Relaxed structures from a DFT study of interstitial H near the interface of SiO2 on 4H-SiC(11-20)

They can include metastable forms and reference structures, such as a clean host or a free molecule. Learned potentials proposed many of the starting structures, and made any amorphous part.

A periodic cell (C80H5O57Si106, charge +1), relaxed in r2SCAN:
248
Lattice="10.6618 0 0 0 10.0772 0 0.455 0.5969 26.1351" pbc="T T T"
C 8.104 2.12 0.515
Si 2.804 0.163 0.611
C 2.826 2.084 0.58
C 6.419 9.525 0.607
Si 8.12 0.218 0.703
Si 4.572 5.195 0.71
C 4.552 7.084 0.654
C 10.05 7.228 0.735
Si 6.344 7.63 0.653
C 1.086 9.52 0.748
Si 1.022 2.641 0.762
Si 6.331 2.731 0.759
C 0.934 4.537 0.771
C 6.337 4.602 0.808
Si 9.922 5.359 0.775
Si 1.174 7.676 0.88
Si 9.022 2.737 2.126
Si 0.126 0.179 2.214
Si 5.449 0.157 2.152
Si 3.699 2.676 2.176
C 3.686 4.559 2.234
C 7.27 7.115 2.216
Si 3.72 7.72 2.241
Si 9.046 7.778 2.225
C 3.675 9.623 2.189
C 9.014 9.665 2.223
C 5.463 2.045 2.252
C 0.121 2.063 2.257
C 9.028 4.627 2.262
Si 1.913 5.17 2.278
Si 7.25 5.231 2.298
C 1.983 7.04 2.366
Si 2.802 0.175 3.738
Si 8.128 0.202 3.749
C 2.796 2.067 3.735
C 8.135 2.095 3.716
C 6.358 9.623 3.72
Si 1.014 2.688 3.785
Si 6.353 2.689 3.774
C 1.018 4.569 3.813
C 6.35 4.58 3.808
Si 4.579 5.206 3.772
Si 9.911 5.22 3.797
C 4.612 7.106 3.771
C 9.916 7.122 3.782
Si 1.036 7.727 3.814
Si 6.38 7.739 3.756
C 1.028 9.616 3.759
Si 0.135 0.176 5.298
Si 5.466 0.174 5.276
C 0.13 2.066 5.322
C 5.465 2.067 5.313
Si 3.687 2.69 5.283
Si 9.018 2.701 5.283
C 3.689 4.58 5.314
C 9.02 4.588 5.329
Si 1.915 5.21 5.329
Si 7.244 5.215 5.327
C 1.923 7.106 5.344
C 7.255 7.112 5.309
Si 3.701 7.731 5.299
Si 9.025 7.742 5.311
C 3.69 9.62 5.288
C 9.015 9.632 5.298
Si 2.801 0.175 6.826
Si 8.129 0.181 6.832
C 2.797 2.069 6.831
C 8.128 2.075 6.837
Si 6.35 2.694 6.847
Si 4.58 5.212 6.846
C 4.588 7.107 6.841
Si 6.361 7.735 6.837
C 1.022 9.623 6.847
C 6.353 9.623 6.831
Si 1.02 2.693 6.852
C 1.024 4.582 6.869
C 6.355 4.583 6.866
Si 9.912 5.216 6.855
C 9.917 7.113 6.861
Si 1.032 7.735 6.857
C 5.46 2.071 8.395
C 10.789 2.073 8.404
Si 3.682 2.692 8.368
Si 9.014 2.697 8.378
C 3.691 4.581 8.391
C 9.022 4.587 8.397
Si 1.916 5.213 8.395
Si 7.246 5.214 8.392
C 1.922 7.109 8.395
C 7.255 7.11 8.386
Si 3.701 7.732 8.367
Si 9.025 7.739 8.386
C 3.687 9.62 8.376
C 9.016 9.626 8.384
Si 5.463 10.253 8.37
Si 10.792 10.258 8.379
C 2.786 2.066 9.905
C 8.119 2.072 9.927
Si 1.013 2.696 9.941
Si 6.341 2.694 9.935
C 1.026 4.584 9.944
C 6.36 4.584 9.941
Si 4.584 5.207 9.922
Si 9.915 5.212 9.923
C 4.603 7.102 9.9
Si 1.035 7.742 9.91
Si 6.375 7.737 9.912
C 1.013 9.63 9.93
C 6.348 9.624 9.923
Si 2.793 10.252 9.907
Si 8.121 10.257 9.911
C 9.926 7.112 9.95
Si 3.666 2.686 11.432
C 1.946 7.102 11.431
Si 3.725 7.722 11.416
C 5.441 2.073 11.486
C 10.769 2.089 11.513
Si 8.996 2.69 11.462
C 3.692 4.568 11.466
C 9.025 4.582 11.461
Si 1.927 5.202 11.473
Si 7.248 5.21 11.471
C 7.293 7.112 11.47
Si 9.04 7.776 11.451
C 3.676 9.61 11.455
C 9.008 9.636 11.47
Si 5.441 10.261 11.454
Si 10.783 10.276 11.461
C 2.732 2.046 12.919
C 4.637 7.041 12.905
Si 1.21 7.806 12.949
C 8.075 2.054 13.002
Si 6.318 2.692 13.045
C 6.365 4.576 13.028
Si 4.584 5.16 13.012
Si 9.93 5.172 12.98
Si 6.361 7.75 12.961
C 0.995 9.635 13.005
C 6.295 9.637 12.997
Si 8.066 10.242 12.992
Si 2.775 10.253 12.987
Si 1.012 2.722 13.064
C 1.071 4.625 13.055
C 9.941 7.083 13.065
H 10.562 7.154 13.989
Si 3.851 7.689 14.405
Si 3.557 2.599 14.452
Si 8.958 2.724 14.46
C 9.012 4.609 14.497
Si 7.254 5.29 14.515
C 2.062 7.219 14.52
C 7.188 7.155 14.528
C 3.71 9.529 14.483
C 8.965 9.572 14.485
Si 10.689 10.219 14.522
C 5.345 2.045 14.576
C 10.708 2.038 14.592
C 3.71 4.504 14.604
Si 1.982 5.324 14.606
Si 8.879 7.743 14.632
Si 5.437 10.229 14.593
H 8.486 9.988 15.383
H 2.853 2.082 15.64
O 0.929 5.095 15.826
O 4.707 7.263 15.763
O 3.041 9.498 15.803
O 5.451 2.692 15.892
O 6.414 5.002 15.881
Si 9.981 5.305 15.943
O 9.642 6.926 15.875
O 0.539 9.454 15.868
O 6.171 9.464 15.853
O 8.44 2.324 15.978
O 0.326 2.44 15.996
Si 4.964 4.281 16.021
Si 6.235 7.821 16.02
Si 1.781 8.418 15.979
Si 9.672 2.789 16.966
O 9.579 4.413 17.238
O 1.654 7.593 17.342
O 4.326 4.614 17.446
O 6.914 7.474 17.446
O 9.681 2.044 18.356
Si 7.149 8.118 18.942
Si 4.54 4.263 19.009
Si 1.727 7.775 18.955
O 8.6 8.854 18.969
O 5.844 9.059 19.142
O 3.308 8.016 19.203
O 3.999 2.788 19.282
O 0.62 8.899 19.34
O 6.113 4.312 19.351
O 3.678 10.411 19.623
O 1.393 6.454 19.833
Si 9.304 2.092 19.931
O 3.736 5.298 19.922
Si 4.394 9.012 19.859
Si 9.827 9.186 20.006
O 7.752 2.438 20.145
Si 3.288 1.731 20.25
O 1.699 1.994 20.246
O 7.176 7.078 20.165
O 9.677 0.637 20.473
Si 6.868 3.685 20.645
O 10.153 3.189 20.748
Si 2.451 5.692 20.814
Si 0.98 2.967 21.32
O 7.736 4.853 21.326
O 1.725 4.395 21.421
O 9.717 8.369 21.384
O 4.596 8.628 21.411
Si 7.165 6.333 21.606
O 5.792 3.238 21.74
O 3.709 1.771 21.805
O 3.003 6.612 22.03
O 5.644 6.333 22.173
Si 4.404 7.354 22.39
Si 4.996 2.199 22.666
O 8.101 6.987 22.748
O 1.01 2.28 22.794
Si 8.985 8.338 22.82
O 5.903 0.916 22.976
O 7.995 9.572 23.122
Si 7.195 0.658 23.913
O 8.078 2.024 23.92
O 4.415 7.889 23.909
O 4.54 2.897 24.036
O 10.044 3.771 24.043
O 10.135 8.272 23.963
Si 0.859 3.125 24.164
O 2.225 4.014 24.337
O 7.592 4.561 24.429
Si 8.645 3.303 24.736
Si 3.641 3.667 25.116
Si 3.965 8.354 25.376
Si 10.305 8.98 25.398
O 6.477 10.47 25.373
O 4.318 5.098 25.526
Si 7.77 5.797 25.496
O 7.452 7.422 25.461
O 0.972 9.955 25.521
O 3.875 9.993 25.476
O 9.153 10.116 25.52
O 0.757 2.451 25.638
H 6.014 2.883 25.735
O 9.379 5.653 25.674
O 2.477 7.744 25.701
H 1.916 5.53 26.036

A periodic cell (C80H5O57Si106, charge +1), relaxed in HSE06:
248
Lattice="10.6618 0 0 0 10.0772 0 0.455 0.5969 26.1351" pbc="T T T"
C 8.103 2.114 0.541
Si 2.799 0.151 0.631
C 2.827 2.074 0.593
C 6.414 9.519 0.62
Si 8.116 0.209 0.729
Si 4.571 5.188 0.737
C 4.549 7.075 0.672
Si 6.341 7.62 0.674
Si 1.024 2.634 0.776
Si 6.33 2.725 0.782
C 0.934 4.529 0.792
C 6.334 4.594 0.837
Si 9.922 5.351 0.802
C 10.05 7.22 0.755
C 1.078 9.512 0.76
Si 1.174 7.669 0.904
Si 9.02 2.727 2.145
Si 5.447 0.146 2.166
Si 0.125 0.169 2.23
Si 3.697 2.664 2.19
C 7.27 7.106 2.233
Si 9.045 7.77 2.243
C 3.673 9.614 2.204
C 9.014 9.656 2.24
C 5.46 2.033 2.267
C 0.118 2.053 2.268
C 3.683 4.548 2.253
C 9.026 4.618 2.282
Si 1.911 5.159 2.297
Si 7.25 5.223 2.321
Si 3.718 7.711 2.258
C 1.984 7.029 2.386
Si 2.799 0.165 3.75
C 2.791 2.056 3.744
C 8.131 2.086 3.727
C 6.355 9.614 3.73
Si 8.125 0.193 3.762
Si 1.011 2.677 3.795
Si 6.349 2.679 3.785
C 1.015 4.559 3.826
C 6.347 4.569 3.823
Si 4.577 5.197 3.786
Si 9.91 5.211 3.812
C 4.612 7.097 3.784
C 9.915 7.112 3.792
Si 1.034 7.717 3.829
Si 6.378 7.73 3.77
C 1.026 9.607 3.77
Si 0.13 0.166 5.306
Si 5.461 0.165 5.282
C 0.125 2.056 5.328
C 5.46 2.057 5.318
Si 3.683 2.681 5.289
Si 9.014 2.691 5.29
C 3.686 4.571 5.322
C 9.017 4.578 5.336
Si 1.913 5.201 5.338
Si 7.242 5.206 5.337
C 7.253 7.102 5.317
Si 3.698 7.722 5.31
Si 9.022 7.732 5.317
C 3.687 9.61 5.296
C 9.012 9.623 5.304
C 1.922 7.096 5.356
Si 2.796 0.165 6.831
Si 8.124 0.171 6.835
C 2.792 2.059 6.833
C 8.122 2.064 6.837
Si 6.346 2.684 6.849
C 4.583 7.098 6.849
Si 6.357 7.726 6.841
C 6.349 9.614 6.832
Si 1.015 2.684 6.856
C 1.02 4.572 6.873
C 6.351 4.573 6.869
Si 4.578 5.204 6.85
Si 9.909 5.208 6.857
C 9.913 7.104 6.858
Si 1.026 7.726 6.868
C 1.019 9.614 6.851
C 5.454 2.061 8.391
C 10.784 2.064 8.402
Si 3.679 2.683 8.365
Si 9.009 2.688 8.375
C 3.687 4.572 8.39
C 9.018 4.576 8.391
Si 1.914 5.206 8.394
Si 7.244 5.207 8.389
C 1.917 7.101 8.407
C 7.246 7.101 8.384
Si 3.692 7.723 8.375
Si 9.02 7.728 8.38
C 3.682 9.611 8.376
C 9.011 9.617 8.378
Si 5.457 10.244 8.367
Si 10.787 10.248 8.38
C 2.783 2.056 9.899
C 8.114 2.063 9.918
Si 1.01 2.688 9.934
Si 6.34 2.685 9.924
C 1.025 4.577 9.938
C 6.357 4.573 9.931
Si 4.583 5.202 9.915
Si 9.912 5.208 9.91
C 4.584 7.095 9.912
C 9.915 7.102 9.921
Si 1.024 7.731 9.926
Si 6.358 7.726 9.908
C 1.011 9.62 9.928
C 6.342 9.615 9.912
Si 2.789 10.241 9.903
Si 8.118 10.247 9.904
Si 3.666 2.677 11.419
Si 8.994 2.689 11.448
C 9.03 4.577 11.448
C 7.263 7.101 11.448
Si 3.697 7.715 11.432
Si 9.033 7.735 11.443
C 3.677 9.6 11.45
C 9.004 9.62 11.445
Si 5.443 10.25 11.439
C 5.439 2.064 11.473
C 10.765 2.08 11.498
C 3.693 4.562 11.456
Si 1.931 5.211 11.453
Si 7.251 5.204 11.453
C 1.922 7.107 11.476
Si 10.775 10.261 11.451
C 2.729 2.031 12.903
C 4.614 7.035 12.935
C 8.078 2.045 12.986
Si 1.008 2.711 13.034
Si 6.325 2.684 13.02
C 1.076 4.617 13.023
C 6.375 4.57 13.012
Si 4.599 5.152 12.988
Si 9.936 5.229 12.952
C 9.936 7.111 12.994
Si 6.374 7.738 12.958
Si 1.026 7.763 12.985
C 0.992 9.628 13.002
C 6.311 9.624 12.972
Si 2.764 10.232 12.964
Si 8.086 10.225 12.97
Si 3.572 2.574 14.421
Si 8.964 2.737 14.429
C 9.027 4.615 14.463
Si 2.016 5.204 14.537
Si 7.274 5.303 14.489
C 7.253 7.163 14.51
Si 3.875 7.682 14.456
Si 9.013 7.702 14.517
C 3.73 9.528 14.461
C 8.99 9.557 14.463
Si 5.47 10.221 14.548
Si 10.68 10.255 14.476
C 5.357 2.035 14.55
C 10.712 2.063 14.565
C 3.738 4.48 14.576
C 2.024 7.246 14.58
H 1.376 6.882 15.398
H 8.495 9.939 15.363
H 2.875 2.097 15.629
O 5.482 2.676 15.847
O 6.422 5.007 15.849
O 0.974 5.07 15.78
O 9.741 6.922 15.821
O 4.754 7.287 15.786
O 6.2 9.475 15.815
O 3.133 9.607 15.798
O 0.34 2.454 15.949
Si 10.007 5.302 15.888
O 0.58 9.593 15.869
O 8.463 2.344 15.955
Si 4.996 4.257 15.995
Si 6.308 7.836 15.992
Si 1.845 8.653 16.062
Si 9.698 2.805 16.93
O 9.627 4.427 17.198
O 4.35 4.582 17.416
O 6.96 7.516 17.436
O 1.713 7.748 17.359
O 9.713 2.074 18.328
Si 7.173 8.136 18.939
Si 4.545 4.282 18.99
Si 1.742 7.842 18.994
O 8.615 8.882 18.989
O 5.862 9.063 19.156
O 3.988 2.824 19.298
O 3.314 8.068 19.258
O 6.108 4.334 19.355
O 0.625 8.947 19.368
O 3.734 10.454 19.634
O 1.399 6.491 19.809
Si 9.328 2.139 19.899
O 3.732 5.345 19.858
Si 4.426 9.049 19.891
Si 9.828 9.232 20.027
O 7.779 2.49 20.104
O 7.2 7.086 20.149
Si 3.309 1.758 20.272
O 1.719 1.997 20.27
O 9.679 0.689 20.461
Si 6.878 3.708 20.639
O 10.183 3.229 20.714
Si 2.467 5.723 20.779
Si 0.996 2.999 21.313
O 7.735 4.877 21.326
O 1.753 4.422 21.383
O 9.734 8.434 21.412
O 4.614 8.671 21.442
Si 7.177 6.359 21.596
O 5.824 3.231 21.738
O 3.732 1.795 21.822
O 3.023 6.637 21.994
O 5.657 6.372 22.162
Si 4.412 7.378 22.397
Si 5.018 2.22 22.684
O 8.116 7.014 22.73
O 1.011 2.333 22.792
Si 8.991 8.364 22.84
O 5.915 0.94 23.013
O 7.993 9.584 23.154
O 4.393 7.879 23.924
Si 7.203 0.669 23.951
O 8.092 2.026 23.961
O 4.549 2.929 24.042
O 10.133 8.279 23.986
O 10.044 3.778 24.076
Si 0.861 3.144 24.181
O 2.229 4.023 24.361
O 7.596 4.557 24.464
Si 8.652 3.305 24.776
Si 3.644 3.669 25.137
Si 3.956 8.343 25.396
Si 10.302 8.976 25.426
O 6.485 10.474 25.405
Si 7.769 5.787 25.533
O 7.446 7.406 25.486
O 3.871 9.979 25.498
O 9.147 10.106 25.547
O 0.768 2.451 25.645
O 4.318 5.093 25.555
O 0.965 9.95 25.555
O 9.376 5.642 25.707
O 2.47 7.739 25.724
H 6.013 2.886 25.752
H 1.913 5.526 26.057

A periodic cell (C80H5O57Si106, net moment 1 μB), relaxed in HSE06:
248
Lattice="10.6618 0 0 0 10.0772 0 0.455 0.5969 26.1351" pbc="T T T"
C 8.097 2.108 0.541
Si 2.795 0.141 0.626
C 2.823 2.067 0.586
C 6.406 9.515 0.627
Si 8.108 0.205 0.734
Si 4.566 5.183 0.741
C 4.544 7.069 0.675
Si 6.335 7.615 0.678
Si 1.018 2.626 0.769
Si 6.324 2.72 0.783
C 0.928 4.523 0.788
C 6.329 4.589 0.837
Si 9.915 5.345 0.803
C 10.043 7.213 0.759
C 1.071 9.506 0.756
Si 1.166 7.662 0.905
Si 9.014 2.721 2.146
Si 5.441 0.14 2.171
Si 0.12 0.164 2.229
Si 3.691 2.658 2.189
C 7.265 7.101 2.233
Si 9.04 7.765 2.247
C 3.666 9.608 2.2
C 9.008 9.651 2.241
C 0.113 2.047 2.261
C 5.454 2.028 2.265
C 3.677 4.542 2.252
C 9.02 4.612 2.28
Si 1.905 5.153 2.296
Si 7.244 5.218 2.322
Si 3.712 7.705 2.26
C 1.978 7.023 2.383
C 2.785 2.051 3.74
C 8.126 2.081 3.723
C 6.35 9.609 3.73
Si 2.793 0.16 3.751
Si 8.12 0.189 3.766
Si 1.005 2.672 3.793
Si 6.344 2.675 3.786
C 1.01 4.553 3.821
C 6.342 4.565 3.82
Si 4.572 5.192 3.788
Si 9.905 5.206 3.813
C 4.607 7.092 3.782
C 9.91 7.107 3.79
Si 1.03 7.712 3.829
Si 6.373 7.725 3.772
C 1.021 9.601 3.766
Si 0.126 0.161 5.307
Si 5.457 0.161 5.285
C 0.119 2.051 5.321
C 5.455 2.053 5.315
Si 3.677 2.676 5.29
Si 9.009 2.687 5.291
C 3.681 4.567 5.319
C 9.012 4.573 5.332
Si 1.908 5.196 5.338
Si 7.237 5.202 5.338
C 1.917 7.091 5.348
C 7.248 7.098 5.313
Si 3.694 7.717 5.311
Si 9.018 7.727 5.319
C 3.682 9.606 5.292
C 9.007 9.618 5.301
Si 2.792 0.162 6.834
Si 8.12 0.167 6.838
C 2.787 2.056 6.828
C 8.117 2.06 6.832
C 4.58 7.095 6.844
Si 6.353 7.722 6.843
C 1.015 9.609 6.844
C 6.345 9.61 6.828
Si 1.01 2.68 6.855
Si 6.341 2.681 6.851
C 1.016 4.568 6.865
C 6.346 4.57 6.864
Si 4.573 5.2 6.852
Si 9.905 5.204 6.858
C 9.909 7.1 6.851
Si 1.023 7.721 6.865
C 5.45 2.058 8.385
C 10.779 2.059 8.392
Si 3.674 2.681 8.367
Si 9.005 2.684 8.376
C 3.683 4.57 8.384
C 9.013 4.573 8.384
Si 1.909 5.202 8.393
Si 7.239 5.204 8.391
C 1.914 7.097 8.389
C 7.244 7.099 8.377
Si 3.689 7.72 8.376
Si 9.017 7.724 8.382
C 3.679 9.608 8.372
C 9.008 9.613 8.374
Si 5.454 10.241 8.37
Si 10.784 10.243 8.381
C 2.779 2.056 9.892
C 8.109 2.06 9.911
Si 1.004 2.683 9.932
Si 6.335 2.685 9.925
C 1.02 4.571 9.925
C 6.352 4.573 9.925
Si 4.578 5.203 9.919
Si 9.909 5.204 9.91
C 4.584 7.096 9.903
C 9.914 7.099 9.912
Si 1.025 7.724 9.917
Si 6.357 7.724 9.91
C 1.01 9.615 9.918
C 6.34 9.614 9.907
Si 2.787 10.239 9.911
Si 8.116 10.243 9.908
Si 3.661 2.683 11.42
Si 8.992 2.686 11.445
C 9.023 4.574 11.439
C 1.921 7.101 11.436
C 7.264 7.102 11.439
Si 3.695 7.713 11.436
Si 9.037 7.73 11.448
C 9.005 9.616 11.44
Si 5.443 10.251 11.442
C 5.436 2.067 11.465
C 10.759 2.066 11.482
C 3.691 4.569 11.452
Si 1.922 5.207 11.452
Si 7.248 5.207 11.453
C 3.676 9.602 11.451
Si 10.778 10.247 11.455
C 2.722 2.033 12.892
Si 9.939 5.226 12.947
C 4.62 7.07 12.938
C 8.074 2.048 12.979
Si 1.001 2.716 13.015
Si 6.319 2.692 13.017
C 1.061 4.591 12.999
C 6.37 4.58 13.007
Si 4.591 5.181 12.998
C 9.94 7.108 12.984
Si 1.058 7.732 12.982
Si 6.368 7.744 12.954
C 0.997 9.614 12.994
C 6.325 9.631 12.963
Si 2.757 10.236 12.977
Si 8.099 10.225 12.976
Si 3.566 2.601 14.402
Si 8.964 2.749 14.418
C 2.068 7.104 14.429
C 5.349 2.041 14.541
C 10.704 2.073 14.536
C 9.024 4.624 14.461
Si 1.994 5.256 14.519
Si 7.274 5.316 14.486
C 7.252 7.175 14.503
Si 3.795 7.712 14.46
Si 9.023 7.701 14.517
C 3.717 9.57 14.479
C 9.016 9.556 14.465
Si 5.465 10.228 14.529
Si 10.708 10.26 14.476
C 3.731 4.483 14.555
H 1.554 7.388 15.348
H 8.516 9.939 15.362
H 2.853 2.169 15.614
O 5.487 2.691 15.83
O 6.41 5.024 15.842
O 0.971 5.071 15.776
O 9.707 6.928 15.837
O 4.731 7.319 15.776
O 6.209 9.49 15.797
O 3.248 9.84 15.833
O 8.466 2.348 15.946
O 0.341 2.467 15.923
Si 10.028 5.323 15.883
O 0.629 9.741 15.892
Si 4.981 4.27 15.963
Si 6.282 7.849 15.972
Si 1.958 9.569 16.778
Si 9.706 2.819 16.906
O 9.627 4.434 17.19
O 4.349 4.571 17.404
O 6.928 7.543 17.435
O 1.811 8.035 17.392
O 9.731 2.074 18.306
Si 7.174 8.14 18.932
Si 4.561 4.241 18.961
Si 1.79 7.86 19.006
O 8.635 8.857 18.999
O 5.884 9.091 19.2
O 4.057 2.755 19.259
O 6.12 4.328 19.343
O 3.362 7.997 19.386
O 0.657 8.921 19.491
O 1.426 6.455 19.73
O 3.702 10.407 19.7
Si 9.338 2.131 19.871
O 3.734 5.252 19.878
Si 4.457 9.032 19.95
O 7.788 2.48 20.085
O 7.185 7.085 20.148
Si 9.831 9.218 20.052
O 1.74 2.046 20.247
Si 3.322 1.756 20.261
O 9.682 0.685 20.452
Si 6.894 3.702 20.618
O 10.181 3.222 20.701
Si 2.468 5.715 20.748
Si 0.995 3.019 21.3
O 7.749 4.873 21.308
O 1.714 4.456 21.402
O 9.689 8.436 21.441
O 4.679 8.675 21.505
Si 7.167 6.346 21.585
O 5.856 3.225 21.735
O 3.731 1.836 21.816
O 3.024 6.643 21.961
O 5.647 6.33 22.158
Si 4.417 7.354 22.401
Si 5.022 2.238 22.677
O 8.084 6.998 22.743
O 1.01 2.338 22.777
Si 8.953 8.349 22.862
O 5.894 0.946 23.026
O 7.956 9.567 23.183
O 4.386 7.829 23.939
Si 7.18 0.669 23.961
O 8.083 2.017 23.964
O 4.556 2.952 24.035
O 10.104 8.263 24
O 10.037 3.768 24.074
Si 0.858 3.14 24.17
O 2.225 4.021 24.358
O 7.591 4.549 24.465
Si 8.646 3.297 24.777
Si 3.64 3.669 25.135
Si 3.949 8.325 25.399
Si 10.29 8.968 25.432
O 6.47 10.481 25.418
Si 7.763 5.781 25.533
O 7.44 7.401 25.489
O 3.861 9.962 25.492
O 0.767 2.444 25.634
O 4.309 5.094 25.56
O 0.956 9.94 25.551
O 9.14 10.103 25.553
O 9.371 5.638 25.705
O 2.46 7.728 25.725
H 6.007 2.887 25.751
H 1.905 5.522 26.053
